Computed values

Calculations on a nearest-neighbor Ge(La)–N(O) pair in hexagonal La2O3 (No. 164) (charge +3, spin 1/2, on the O site with 4 La at a mean 2.39 Å, about C1 symmetry, nucleus: La with 7 O at 2.30 to 2.82 Å, 3.64 Å from the atom with the most spin) with DD-PBE0 on HSE06 geometries (remark: the isotropic part lacks core polarization) yield a ¹³⁹La isotropic hyperfine coupling constant of 7.24 MHz and a ¹³⁹La dipolar hyperfine term A_dip (A∥ = A_iso + 2A_dip) of 3.83 MHz.